r²SCAN + T-matrix and Boltzmann transport run on 4H-silicon carbide, Pd_{C}, 4H polytype, C(h) site, q = +2, no phonon-carrier scattering, directionally averaged (remark: this method missed its lab check on dopants that give free carriers; the defect's scattering is probably a little low; rough, as it's largely extrapolated to long waves) finished: kL (300 K, defect conc. 1e21 cm⁻³) = 40.4 W/(m K)
r²SCAN + T-matrix and Boltzmann transport run on zinc-blende Ge₀.₅Si₀.₅, O_{Ge}, ordered structure, neutral defect, O relaxed off-site, resembling an interstitial–vacancy pair, defect concentration 1×10²⁰ cm⁻³ (remark: this method missed its lab check; the real, disordered material conducts heat much less well) finished: lattice thermal conductivity κL at 300 K in the mass-only approximation for defect scattering = 86.3 W/(m K), lattice thermal conductivity at 300 K with defect scattering from force-constant changes only = 29.7 W/(m K)